Simulation summary

At the r²SCAN level, rhombohedral In4Al2P3As3 (R3) shows a unit cell dimension a of 7.145 angstrom, a unit-cell edge length c of 20.44 angstrom, a theoretical density of 4.580 g/cm³, a mean NN distance of 2.497 angstrom and a mean As–neighbor distance (4 nearest neighbors) of 2.569 angstrom.